First-principles data

* amorphous InGaZnO₄ with a low mass density of 5.24 g cm⁻³, In atom (bonded to 4 O; to 5 O without the defect; 2.28 Å from the defect) at an O vacancy (charge 0; the missing O was bonded to 1 In, 1 Ga and 1 Zn; nearest metals Ga at 1.5 Å, Zn at 1.7 Å, In at 2.3 Å, Zn at 3.0 Å and Zn at 3.2 Å): LAK on r2SCAN geometries (remark: such values missed their lab check, which had only other elements; a learned potential made the glass; the structure isn't a minimum in HSE06) C_Q(¹¹⁵In) 383 MHz